Calculated properties

r²SCAN+rVV10 gives the reaction Si-O + H2S → Si-SH + H-O of one molecule with one Si-O bond in p-OSG (SiCOH) with 2 CH3 per 3 Si (cell composition Si27C18O45H54) (pre-reaction complex at one 1.61 Å bond chosen for a low-energy transition state, attacked Si bonded to 4 O, leaving O bonded to 2 Si, Si–O–Si angle 146°) (remark: the glass is a bond-switching model) a distance between the attacked Si and the leaving O of 1.62 Å, a distance of the molecule's sulfur atom from the attacked silicon atom of 4.02 Å, a distance of the transferred hydrogen atom from the molecule's sulfur atom of 1.34 Å and an O(leaving)–H(transferred) distance of 2.97 Å.